DFT results

With r2SCAN+rVV10, we obtain for Sr2CaS3 in Immm an isochoric specific heat at 298 K of 0.450 J/(g K). With r²SCAN, we obtain for Na4Ga3Ge3O12(BH4) in P-43n, No. 218 an isochoric specific heat at 298 K of 0.635 J/(g K). Calculations on Rb3SbS3 in P213 with r2SCAN+rVV10 yield an isochoric specific heat at 298 K of 0.351 J/(g K). With r²SCAN, we obtain for Sr2InGaS5 in Cmc21, No. 36 an isochoric specific heat at 298 K of 0.399 J/(g K). Calculations on lutetium metaphosphate in Cc, No. 9 with r²SCAN yield an isochoric specific heat at 298 K of 0.496 J/(g K). With r²SCAN, we obtain for BiB2O4(OH) in P31 an isochoric specific heat at 298 K of 0.394 J/(g K). With r²SCAN, we obtain for Na4Zr2Si3O12 in R-3c, No. 167 an isochoric specific heat at 298 K of 0.691 J/(g K). With r²SCAN, we obtain for clinopyroxene CaMgGe2O6 an isochoric specific heat at 298 K of 0.598 J/(g K). With r2SCAN+rVV10, we obtain for Fr4Br3Cl in Pm-3m, No. 221 an isochoric specific heat at 298 K of 0.170 J/(g K). Calculations on HgCd2Te2Se in Cmc21, No. 36 with r2SCAN+rVV10 yield an isochoric specific heat at 298 K of 0.192 J/(g K). Calculations on CoSb2S2O4F12 in P-1, No. 2 with r2SCAN+U+rVV10 yield an isochoric specific heat at 298 K of 0.624 J/(g K). Calculations on Ac2O2Se in P-3m1, No. 164 with r²SCAN yield an isochoric specific heat at 298 K of 0.201 J/(g K).